DFT results

[AM05] LiSr4Fe3O12 (space group Im-3m): D(E) averaged from about 0.4 eV below to about 0.4 eV above EF = 0.410 states/eV per atom, largest single-site spin moment (m_max) = 2.377 μ_B
[DFT-r2SCAN] Mo2Ti3WC6 (space group C2/m, no. 12), (100) facet, thickness t = 13.7 Å: average nearest-neighbor distance = 2.101 Å, slab thickness between the outermost nuclei = 12.32 Å, shortest nearest-neighbor distance = 2.006 Å
[r2SCAN-L] Sn4Co3 (space group R-3m, no. 166): D(E) averaged from about 0.4 eV below to about 0.4 eV above EF = 0.890 states/eV per atom
[DFT-r2SCAN] Si5C3 (space group P3m1, no. 156): D(E) averaged from about 0.4 eV below to about 0.4 eV above EF = 0.188 states/eV per atom